SCAN+rVV10 predicts that CaBO3 [P1] has a ΔEf of -2.71 eV per atom.
HSE06 gives Pb2SSe [I4_1/amd] (under 3 GPa pressure) (remark: without LO-TO splitting) a maximum zone-center phonon frequency (no LO-TO splitting) of 190 1/cm.
SevenNet-l3i5+D3(BJ) (machine-learned potential) gives GdSeF [P4/nmm] (remark: without LO-TO splitting) a maximum zone-center phonon frequency (no LO-TO splitting) of 290 1/cm.
PBEsol predicts that NaLaIn2I6 [R3] has a lowest zone-center optical phonon frequency (negative if imaginary) of 24.63 1/cm, an ε∞ (isotropic average) of 4.826 and a static refractive index n(0) averaged over directions of 2.197.
HSE06 gives Ca2PoTe [P4/mmm] (remark: doubtful: it includes the strain energy of another functional's geometry) a ΔE_mix vs. Fm-3m CaPo and Fm-3m CaTe of 5.525 meV/atom.
Measurements on AlAsO4 (P3121) find a formation enthalpy of -1431.1 kJ/mol (298.15 K). PBEsol predicts that AlAsO4 [I-4] has a ΔEf of -1.96 eV per atom.
r2SCAN+D3(BJ) predicts that WSnMo2S8 [P-6m2] has a lowest zone-center optical phonon frequency (negative if imaginary) of 18.27 1/cm.
PBEsol predicts that GeSiC [P3m1] (-2% strain applied along the [0001] axis) (remark: without LO-TO splitting) has a maximum zone-center phonon frequency (no LO-TO splitting) of 747 1/cm.
vdW-DF2 gives CaPtGa [P63/mmc] a theoretical energy band gap of 0.00 eV.
HSE06 predicts that Ti2Ta5Hf [I4/mmm] has a lowest zone-center optical phonon frequency (negative if imaginary) of -108.7 1/cm.
r2SCAN gives V2PdN [R-3m] a 300 K lattice-scattering resistivity in the basal plane of 22.69 μΩ cm, a 300 K lattice-scattering resistivity along c of 49.48 μΩ cm, an e-ph coupling constant of 0.794 and an electronic mean free path ℓ at room temperature of 2.961 nm.
r2SCAN gives InAl3N4 [P3m1] (under 16 GPa pressure) a unit-cell parameter a of 3.123 Å, a lattice constant c of 10.23 Å, a theoretical density of 4.840 g/cm³, an average nearest-neighbour interatomic distance of 1.867 Å, a minimum first-shell distance around N of 1.824 Å and a distance from N to its farthest first-shell neighbor of 2.029 Å.
MACE-MPA-0 (machine-learned potential) gives YAl [Cmcm] (remark: without LO-TO splitting) a maximum zone-center phonon frequency (no LO-TO splitting) of 273 1/cm.
HSE06 predicts that In4AlGaN6 [Pm] has a theoretical lowest direct band-gap energy E_dir of 1.255 eV.
PET-OMat-S (machine-learned potential) gives V2Co [I4/mcm] a bulk elastic modulus of 203 GPa.
PBEsol gives BeZn2STeSe [C2] an electron effective mass m* of 0.18 m_e.
HSE06 gives In4AsPBi2 [I-4] a ΔE_mix vs. I-42d In2AsBi and I-42d In2PBi of 0.590 meV/atom.
PBEsol predicts that LaHg3Al [I4mm] (+1% (001) biaxial strain) (remark: without LO-TO splitting) has a maximum zone-center phonon frequency (no LO-TO splitting) of 306 1/cm.
HISS+SOC predicts that Cu2HgSiSe4 [I-42m] (-3% (001) biaxial strain) has a theoretical energy band gap of 1.67 eV.
EAM (force field) predicts that PtAu2 [P-3m1] has a cell volume per atom of 16.4 Å³ per atom.
PBEsol gives TaNb3 [P2/m] (constrained to the TaMo3 lattice) an average DOS within approximately ±0.2 eV of the Fermi level of 1.296 states/eV per atom, an intraband plasma frequency ωp (isotropic average) of 9.317 eV and a bulk resistivity × MFP, directional mean of 3.927 10⁻¹⁶ Ω m².
r2SCAN predicts that BaAl4GeSi2 [P4/mmm] has a theoretical energy band gap of 0.00 eV.
GFN1-xTB (tight binding) gives Ga4Al2As5P [Cm] a cell volume per atom of 22.9 Å³ per atom.
rev-vdW-DF2 gives Hf2ZrTi3N6 [C2/m] (remark: doubtful: it includes the strain energy of another functional's geometry) a ΔEf of -1.95 eV per atom.